antimony sulfoiodide (P-3m1)
functional: r2SCAN+D4
sliding energy barrier: 0.98 meV/Å²
sliding energy barrier (higher value if there are two interlayer gaps): 1.73 meV/Å²

strontium subnitride (P63mc)
functional: r2SCAN+rVV10
sliding energy barrier: 0.28 meV/Å²
sliding energy barrier (higher value if there are two interlayer gaps): 0.28 meV/Å²

ClGaMgS2 (R3m)
functional: r2SCAN+rVV10
sliding energy barrier: 1.33 meV/Å²

titanium dichloride (P63/mmc)
functional: r2SCAN+D4
sliding energy barrier: 0.79 meV/Å²
sliding energy barrier (higher value if there are two interlayer gaps): 0.79 meV/Å²

Ba2Cu2Si2Y (R-3m)
functional: r2SCAN+rVV10
sliding energy barrier: 0.21 meV/Å²
sliding energy barrier (higher value if there are two interlayer gaps): 0.21 meV/Å²

KCu2Sb (P-3m1)
functional: vdW-DF3-opt2
sliding energy barrier: 0.30 meV/Å²
sliding energy barrier (higher value if there are two interlayer gaps): 0.30 meV/Å²